Simulation summary

Task: estimate the DFT-r2SCAN result for SrBa2TeO6 [R-3, No. 148].
Answer: field gradient Vzz (Ba) 3.39 ×10²¹ V/m², field gradient's asymmetry (Ba) 0.00, quadrupole coupling size (Ba) 19.4 MHz, highest NQR line (Ba) 9.68 MHz, field gradient Vzz (Sr) 1.69 ×10²¹ V/m² and field gradient's asymmetry (Sr) 0.00

Task: estimate the r2SCAN+U result for NiSrSi2O6 [C2/c, No. 15].
Answer: electron mass (along a) 48 m_e